Simulation summary

r²SCAN run on monoclinic Ag4 Ba3 Zn2 (space group C2/m) finished: width of hyperbolic range = 0.00 eV, mean interband ε2 from 800 to 2500 nm = 28